Calculated properties

| formula | symmetry | case | functional | result |
|---|---|---|---|---|
| SrCu | R-3m, No. 166 | [0001] axis strained uniaxially by -2% | MN12-L | density of states within about 0.2 eV of the Fermi level 0.632 states/eV per atom; mean Fermi velocity 4.260 10⁵ m/s |
| RbKZnO2 | I4mm, No. 107 | - | GGA-PBEsol | volume 21 Å³/atom |